[r2SCAN+rVV10//PBE0-D3(BJ)] gas-phase reaction CH3NC(CH3)NCO → CH3NC(CH3)N + CO (remark: not checked against measurements; a species has a lower, rearranged form): molar reaction enthalpy at 298 K = 325.2 kJ/mol
[rev-vdW-DF2//PBE0-D3(BJ)] gas-phase reaction ZnF2 → ZnF + F: molar reaction enthalpy at 298 K = 510.1 kJ/mol
[rev-vdW-DF2//PBE0-D3(BJ)] gas-phase reaction NbF3 → NbF2 + F (remark: not checked against measurements; a ground state's spin is unsure): molar reaction enthalpy at 298 K = 586.4 kJ/mol
[ωB97M-V//PBE0-D3(BJ)] the gas-phase reaction Nb(NtBu)(NEt2)3 + H2 → Nb(NtBu)H(NEt2)2 + HNEt2 (remark: not checked against measurements): enthalpy change of the reaction at 298 K = 71.8 kJ/mol, ΔG (298 K, 1 bar) = 51 kJ/mol, ΔG (500 K, 1 bar) = 35 kJ/mol, ΔG (700 K, 1 bar) = 20 kJ/mol
[PBE0-D3(BJ)//ωB97X-D3(BJ)] gas-phase formation of Mo(OOH)Cl4 and HCl from MoCl5 and H2O2 by protonolysis (remark: the same calculation in ωB97M-V missed its lab check on transition metals' reaction enthalpies): ΔH of reaction at 298 K = -20.5 kJ/mol
[RPBE//PBE0-D3(BJ)] gas-phase reaction BHCl2 → BHCl + Cl (remark: not checked against measurements): molar reaction enthalpy at 298 K = 480.6 kJ/mol
[PW6B95-D3(BJ)//ωB97X-D3(BJ)] TaI5 + Si2H6 → Ta(SiH3)I4 + SiH3I (silylation, gas phase) (remark: not checked against measurements): ΔH of reaction at 298 K = 26.7 kJ/mol
[CCSD(T)//PBE0-D3(BJ)] gas-phase reaction RhCl3 → RhCl2 + Cl (remark: not checked against measurements; a ground state's spin is unsure; the program warned about an electronic state): molar reaction enthalpy at 298 K = 244.5 kJ/mol